Computed values

Crystal	Space group	Theory	Result
RbCN₃O₆	P2₁/c	r²SCAN	nearest neighbours (N–O) 1.23 Å; nearest neighbours (C–N) 1.39 Å; nearest neighbours (Rb–O) 2.92 Å
Mg2NiZn3	R-3m	r²SCAN	states at the Fermi level per eV per atom of its element (Ni 3d) 0.53; states at the Fermi level per eV per atom of its element (Zn 3d) 0.006